DFT results

| Crystal | Symmetry | System | Theory | Remark | Result |
|---|---|---|---|---|---|
| hydroxylated monoclinic HfO2(-111), with 2.3 terminal OH and 2.3 bridging OH per nm² | - | reaction O-H* + AlMe3 → O-AlMe2* + CH4 (first ligand exchange), 1.31 nm² cell | HSE06-D3(BJ)//r2SCAN+rVV10 | r2SCAN+rVV10 missed its lab check on barriers | activation barrier relative to the adsorbed state 0.61 eV; apparent barrier referenced to separated reactants -1.62 eV; reverse barrier height with respect to the products in their adsorbed state 1.73 eV |
| Br-modified H-Si(111) (originally one H on each top Si, 0.9 Br/nm² in place of H) | - | recoil ejection of Br from the surface, momentum imparted along the outward normal to the topmost atom, Br, held to the surface by 1 Br-Si bond, 1.15 nm² surface cell at 0 K | RPBE on r2SCAN geometries | the same calculation in r2SCAN missed its lab check on differences between elements' cohesive energies | energy cost of removing a neutral bromine atom with all atomic positions fixed 3.34 eV |
| amorphous indium gallium oxide (In:Ga = 1:5 in atomic ratio) with interstitial chlorine | - | where at charge -1 it settles as chloride, Cl forming a 2.55 Å bond to In and a 2.65 Å bond to Ga, Fermi level at the bottom of the conduction band, ½Cl2 as the reference state | HISS | a learned potential made the glass; not checked against measurements; one site in one model | energy of formation for charge state -1 -1.12 eV |
| amorphous multicomponent oxide with In, Ga and Zn cations in a mole ratio of 1:3:2 | - | H atom (neighbours Zn at 1.71 Å (which has 4 O), Zn at 1.86 Å (3 O); nearest O at 2.41 and 2.43 Å) with the most spin in its sphere at interstitial H (charge 0; as H on metal; nearest metals Zn at 1.7 Å, Zn at 1.9 Å, Zn at 2.7 Å, In at 2.8 Å and Zn at 2.8 Å) | HSE06 on r2SCAN geometries | a learned potential made the glass; this form is never the stable one in HSE06 | N_s↑ − N_s↓ in the atom's PAW sphere 0.239 electrons |
| amorphous InGaZnO4 generated with a cooling rate of 270 K/ps | - | O atom (bonded to 1 In, 1 Ga and 1 Zn; 3.59 Å from the defect) at interstitial H (charge -1; as H on metal; nearest metals In at 1.8 Å, Zn at 2.1 Å, In at 2.8 Å, Ga at 3.1 Å and Zn at 3.3 Å) | HSE06 on r2SCAN geometries | such values missed their lab check; a learned potential made the glass; usually not the lowest form at this charge; includes a lasting rearrangement of the glass; the sign means little, as η is near 1 | nuclear quadrupole coupling constant C_Q of ¹⁷O -4.48 MHz |
| reaction Si2* → 2 Si* on Si-terminated C54-TiSi2(111) | - | - | harmonic transition-state theory on rev-vdW-DF2 | this method missed its lab check on barriers; the surface itself rearranges; the saddle has no imaginary mode on a rigid slab | log10 of the reverse rate constant in s⁻¹ at 300 °C, per site at unit coverages 11.9 |
| zinc blende Si0.5Ge0.5 | - | point defect S_Si, chemically ordered alloy, most stable configuration at every charge state | DD-r2SCAN | not checked against measurements | (1+/0) level relative to the valence band maximum 0.68 eV; dε(+1/0)/dP, referenced to the VBM 0 meV/GPa; pressure derivative of the (+1/0) level depth below the conduction-band minimum -16 meV/GPa |
| w-AlN:B with B at 4.17% of cation sites | - | (0001) monodomain film, in-plane biaxial strain +1%, a single quasi-random Al46B2N48 configuration | LDA | the same calculation in r2SCAN+rVV10 missed its lab check | effective thin-film piezoelectric coefficient d33,f (substrate-clamped, along the surface normal) 5.26 pm/V |
| reaction Mo(CH2CHCH2)Cp(CO)2* → Mo(CH2CHCH)Cp(CO)2* + H* on Mo(110) precovered with 4.6 H per nm² | - | surface cell area 1.75 nm² | harmonic transition-state theory on optB88-vdW//rev-vdW-DF2 | the same calculation in rev-vdW-DF2 missed its lab check on clean surfaces' barriers; may be too fast, as any rise to the separated fragments isn't counted | log10 of the reactive uptake coefficient at 300 °C, excluding site blocking by the layer 0.0 |
| Ge–H bond scission by NH2O⁻(aq) in the GeH(GeH3)2-H cluster model of germanium | - | 3 extra explicit H2O, [etchant] = 1 M, direct route, no adduct | ωB97M-V/C-PCM//B3LYP-D4 | this method missed its lab check; the change with temperature is unreliable; ωB97M-V's barriers for Ge and SiGe are far above those from measured etch rates | common logarithm of the transition-state theory (TST) rate per bond per second in 1 molar etchant at 80 °C -6.2 |
| amorphous oxide of Ga and Zn in the atomic ratio 1:2 | - | O atom (bonded to 4 Zn; 3.13 Å from the defect) at an O vacancy holding one H (charge +1; as H on metal; the missing O was bonded to 2 Ga and 1 Zn; nearest metals Ga at 1.8 Å, Zn at 1.9 Å, Zn at 2.5 Å, Ga at 3.2 Å and Zn at 3.6 Å) | r2SCAN | not checked against measurements; a learned potential made the glass; includes a lasting rearrangement of the glass; without the cell's charged background, about 0.2 eV higher per unit of positive charge; with the core hole its sign may differ | O 1s binding energy shift without final-state effects, relative to the O average in the defect-free film 0.28 eV; ΔE_B(O 1s, initial state) with respect to the same site in the defect-free cell 0.19 eV |
| single Cu adatom on Cu(100) with 25% of the surface-layer atoms replaced by Ti | - | - | r2SCAN+rVV10 | not checked against measurements; the added element's arrangement is assumed | minimum activation energy for surface diffusion by hopping 0.644 eV; E_exch, barrier for swapping with a top-layer atom 0.274 eV |
| amorphous SiO2 film surface with an areal OH density of 4.1/nm² | - | reaction [CHO2]* + MoCl5 → Cl* + [CHO2]MoCl4 at a full inhibitor layer of HCOOH (bound by HCOOH + OH* → CHO2* + H2O; 4.1 per nm²), 10 Pa gas pressure, 1.45 nm² cell | transition-state theory on HSE06-D3(BJ)//r2SCAN+rVV10 | not checked against measurements; an unconfirmed saddle; one patch of a glass that a learned potential made; the slab has a lower form; with estimated vibrations | log10(net TOF / s⁻¹) at 250 °C, without competing reactions -4.2; log10(net TOF / s⁻¹) at 400 °C, without competing reactions -3.4; log10(net TOF / s⁻¹) at 550 °C, without competing reactions -2.8 |
| O vacancy in amorphous In–Ga–O with a cation ratio In:Ga of 1:2 | - | Δμ = 0 relative to ½O2, E_F = CBM, sample 7 with 180 atoms | HSE06 | a learned potential made the glass; not checked against measurements | formation plus migration energy for long-range diffusion, from the lowest-energy site, charge state +2 4.07 eV |
| N_O in amorphous In-Ga-Zn-O (In:Ga:Zn = 1:1:2) | - | in place of an O atom that was bonded to Zn at 1.92 and 1.95 Å and In at 2.11 Å, Fermi level at the bottom of the conduction band, with 1/2 N2 and 1/2 O2 as references | HSE06 | a learned potential made the glass; not checked against measurements, and a related check on crystals missed; one site in one model; includes a lasting rearrangement of the glass | energy of formation for charge state +1 4.86 eV |
| N at the Σ7 (21-30)[0001] symmetric tilt grain boundary in hcp Ru | - | 1.64 solute atoms per nm² | PBEsol | the same calculation in r2SCAN missed its lab check | ΔE_seg of the lowest-energy segregation site vs. the most stable bulk Ru site (negative = favourable) -1.74 eV |
| Co(0001), with a full layer of H in fcc hollows | - | reaction HfCl4 → HfCl3* + Cl*, 0.84 nm² cell, gas at 10 Pa | transition-state theory on r2SCAN+rVV10 | this method missed its lab check on sticking probabilities; a higher saddle may lie on the way; another reaction may be faster; the product can fall back, so it assumes a further step that takes 1 s | log10(net TOF / s⁻¹) at 150 °C, without competing reactions -15.2; log10(net TOF / s⁻¹) at 250 °C, without competing reactions -14.8; log10(net TOF / s⁻¹) at 350 °C, without competing reactions -14.4; log10(net TOF / s⁻¹) at 450 °C, without competing reactions -14.2 |
| magnesium aluminum oxide spinel | - | point defect B_Mg | r2SCAN | - | no. of unpaired e⁻ (charge +1) 0.0; no. of unpaired e⁻ (charge 0) 1 |
| AlN(0001) fully covered by NH2 and NH3 in a 3:1 ratio, one per top Al site | - | reaction Ru(dmbd)(CO)3 → Ru(dmbd)(CO)2* + CO (Ru(dmbd)(CO)3 = tricarbonyl(2,3-dimethylbutadiene)ruthenium), 10 Pa gas pressure, 1.00 nm² cell | transition-state theory on ωB97M-V//r2SCAN+rVV10 | not checked against measurements; the polar slab has an unscreened field | Arrhenius activation energy for desorption of the gaseous product at 250 °C 0.13 eV; log10 k in s⁻¹ for the product desorption step at 250 °C 12.5 |
| gaseous SeBr4 | - | name: selenium tetrabromide | ωB97M-V without VV10//ωB97X-D3(BJ) | not checked against measurements | orientationally averaged static electronic polarizability 20.7 Å³ |
| HF adsorbed on fluorinated bixbyite In2O3(111), with 3.4 bridging F per nm² | - | coverage 0.56 per nm², intact | RPBE-D3//r2SCAN+rVV10 | not checked against measurements; partly dissociated, with a bond stretched by over 18%; at best metastable, as a reacted form is lower in r2SCAN+rVV10; a bond of the surface opens | adsorption energy (negative if bound) -0.73 eV |
| cyclo[CCH2CH2CCHCH2CH2CH]* + * → cyclo[CCCH2CH2CCHCH2CH2]* + H* over Ir(211) | - | - | RPBE//rev-vdW-DF2 | - | reaction barrier measured from the adsorbed reactant 0.04 eV |
| Nb4N3 | I4/mmm | W dissolved, Δμ_i ≤ 0 and vacancy E_f ≥ 0 as the only bounds on the rich limits, no limits from other compounds | optB86b-vdW on r2SCAN geometries | not checked against measurements; this route is in doubt | equilibrium interstitial diffusion activation energy Q in the Nb-rich limit, measured from its lowest-energy site 9.14 eV; equilibrium interstitial diffusion activation energy Q in the N-rich limit, measured from its lowest-energy site 11.15 eV |
| surface decomposition of SiCl2N(CH3)2* to SiClN(CH3)2* + Cl* on the Si termination of tetragonal-phase MoSi2(112) | - | - | optB88-vdW//rev-vdW-DF2 | not checked against measurements | reaction energy E_rxn, non-interacting separate adsorbates -0.07 eV |
| interstitial Li solute atom in hydrogen-containing amorphous silicon nitride (SiN:H, 20% H) | - | q = +1, cell-to-cell mean | r2SCAN | not checked against measurements; the glass is a bond-switching model | overall barrier to travel 10 Å from the most stable position 1.14 eV |
| amorphous Si2N2O | - | reaction Si-N + NH3 → Si-NH2 + H-N of one molecule with one Si-N bond, at one 1.69 Å bond picked as typical, with the attacked Si bonded to 1 O and 3 N, and the leaving N to 3 Si at angles of 90° and 156° to the bond | r2SCAN+rVV10 | a learned potential made the glass | zero-point contribution to the precursor-state energy (referenced to the gas-phase molecule and pristine glass) 0.16 eV |
| NiSi(111) slab with one Sn atom substituted at the Ni site 0.5 Å below its Ni/Si-terminated surface | - | crystal axes b, a, c in order of increasing length | r2SCAN+rVV10 on rescaled rev-vdW-DF2 geometries | the same calculation in rev-vdW-DF2 missed its lab check on pure metals; a host atom moved far off its site | substitution energy (Sn taken from solid α-Sn, Ni returned to ferromagnetic solid Ni) 0.70 eV |
| wz-GaN:Zn,Si with 16.7% Zn and 16.7% Si as percentages of all cation sites | - | (0001) monodomain film, in-plane biaxial strain 0%, a single quasi-random Ga32Zn8Si8N48 configuration | r2SCAN+rVV10 | - | e33 (clamped-ion) -0.84 C/m²; internal-strain contribution to the piezoelectric constant e33 1.58 C/m²; clamped-ion elastic modulus C33 483 GPa |
| cyclo[CH2CH2CH2CH2CH] adsorbed on Al/Sc-terminated Al3Sc(111) | - | - | rev-vdW-DF2 | - | net Bader charge of the adsorbate -0.74 e; work function change upon adsorption at one adsorbate per 1.16 nm² -0.50 eV; highest harmonic wavenumber of the adsorbate 3003 cm-1 |
| the aqueous equilibrium [NbO(O2)2(H2O)2]⁻ ⇌ [NbO(O2)2(OH)]²⁻ + H2O + H⁺ | - | ligand, in any protonation state: peroxide | PBE0-D3(BJ)/SMD//B3LYP-D4 with no outer waters and a literature proton hydration energy | the same calculation in ωB97M-V/SMD missed its lab check; the method's mean absolute error on like measurements is 4.1 log units | pK_a at 25 °C 5.5 |
| amorphous In-Ga-Zn oxide (In:Ga:Zn = 10:1:1) | - | Zn atom (bonded to 5 O; 2.34 Å from the defect) at an O vacancy holding two H (charge +2; as one H on metal and a hydroxyl; the missing O was bonded to 2 In, 1 Ga and 1 Zn; nearest metals In at 2.1 Å, Zn at 2.2 Å, In at 2.2 Å, Ga at 2.4 Å and Ga at 3.7 Å) | r2SCAN | such values missed their lab check; a learned potential made the glass | electric quadrupole interaction constant C_Q(⁶⁷Zn) 10.7 MHz; asymmetry parameter of the nuclear quadrupole interaction 0.82 |
| polar orthorhombic (Pca21) HfO2 with Ce on 6.25% of the cation sites | - | (001) film at +3% biaxial strain, one quasi-random Hf30Ce2O64 cell | r2SCAN+rVV10 | - | mean atomic charge of Ce from Bader analysis 2.42 e; mean atomic charge of Hf from Bader analysis 2.74 e; mean atomic charge of O from Bader analysis -1.36 e |